Calculated properties

With EAM (force field), we obtain for intermetallic Fe3Mo3Co (#107) a formation energy referenced to the I4/mmm phases of Fe6Co and Mo6Co of -61.41 meV per atom.

With EAM (force field), we obtain for intermetallic FeMo5Co (#38) (remark: doubtful: the cell and its end members may not have kept one structure) a formation energy referenced to the I4/mmm phases of Fe6Co and Mo6Co of -17.67 meV per atom.